Computed values

Q: What does PBEsol give for Ti2RuZn (P4/mmm, No. 123)?
A: The D(E) averaged from about 0.4 eV below to about 0.4 eV above EF is 0.567 states/eV per atom.

Q: What does MS2 give for neutral Pt(Sn) in half-Heusler MgPtSn (24-atom host supercell)?
A: The D(E) averaged from about 0.4 eV below to about 0.4 eV above EF is 0.445 states/eV per atom.

Task: estimate the r2SCAN+rVV10 result for CrB2 (P6_3/mmc, No. 194).
Answer: D(E) averaged from about 0.4 eV below to about 0.4 eV above EF 0.352 states/eV per atom

Q: What does rev-vdW-DF2 give for Cu6ZnCdSn4O12 (I4mm, No. 107)?
A: The D(E) averaged from about 0.4 eV below to about 0.4 eV above EF is 0.395 states/eV per atom.

Q: What does r2SCAN give for Li6Ni2Ag (C2/m, No. 12)?
A: The D(E) averaged from about 0.4 eV below to about 0.4 eV above EF is 0.395 states/eV per atom.

Task: estimate the AM05 result for Mn(Fe) (4-fold site) in UFe2P2 (P4/nmm, No. 129) (25% Mn substitution) (remark: doubtful: the average over energy may be far from the value at the Fermi level itself, and can even change the other way).
Answer: D(E) averaged from about 0.4 eV below to about 0.4 eV above EF 1.082 states/eV per atom

Q: What does PBEsol give for P(As) (next to 3 Hf and 3 Mn) in MnHfAs2 (P-3m1, No. 164) (1/16 substitution)?
A: The D(E) averaged from about 0.4 eV below to about 0.4 eV above EF is 0.513 states/eV per atom, the spin polarization near EF is -10.80 %, the cell spin magnetic moment is 25.6 μ_B and the maximum atom-resolved spin moment is 3.163 μ_B.

Task: estimate the PBEsol result for neutral Va(Al) in Zn3Ga3Al (R-3, No. 148) (28-atom host supercell).
Answer: D(E) averaged from about 0.4 eV below to about 0.4 eV above EF 0.314 states/eV per atom

Q: What does HSE06 give for Ti4AgIn3 (I4/mmm)?
A: The D(E) averaged from about 0.4 eV below to about 0.4 eV above EF is 0.698 states/eV per atom.

Q: What does r2SCAN+rVV10 give for Ti3Cr2C2N3 (R-3m)?
A: The D(E) averaged from about 0.4 eV below to about 0.4 eV above EF is 0.244 states/eV per atom, the spin polarization near EF is -11.07 % and the maximum atom-resolved spin moment is 2.341 μ_B.

Q: What does PBEsol give for neutral Va(Si) in Sc2CoSi2 (P4/mbm, No. 127) (30-atom host supercell)?
A: The D(E) averaged from about 0.4 eV below to about 0.4 eV above EF is 0.796 states/eV per atom.

Q: What does LDA give for neutral Va(N) (site 4 of 4) in Ga3Al3N4As2 (P3m1, No. 156) (36-atom host supercell)?
A: The D(E) averaged from about 0.4 eV below to about 0.4 eV above EF is 0.201 states/eV per atom.

Task: estimate the PBEsol result for Hf(Nb) in NbW2 (Fd-3m, No. 227) (1/8 substitution).
Answer: D(E) averaged from about 0.4 eV below to about 0.4 eV above EF 0.903 states/eV per atom

Q: What does r2SCAN+rVV10 give for neutral B(i) in Ba2Pd3AgSb4 (P-4m2, No. 115) (30-atom host supercell)?
A: The D(E) averaged from about 0.4 eV below to about 0.4 eV above EF is 0.354 states/eV per atom.

Q: What does r2SCAN give for PtPd2Ni5 (Pmm2, No. 25) (remark: doubtful: the cells may be in different spin or electronic states, so their differences needn't come from the stated change)?
A: The D(E) averaged from about 0.4 eV below to about 0.4 eV above EF is 1.130 states/eV per atom and the spin polarization near EF is -72.16 %.

Task: estimate the WC result for HfTa2NbC4 (Pmm2, No. 25).
Answer: D(E) averaged from about 0.4 eV below to about 0.4 eV above EF 0.314 states/eV per atom